1. the reaction MoOF4* → MoOF3* + F* on Mo(110) precovered with 14.3 Al per nm², 1.12 nm² cell: RPBE//rev-vdW-DF2 transition-state energy relative to the gas-phase reactant -1.83 eV, ΔE_TS relative to the clean surface (gas-phase reference for both) -0.19 eV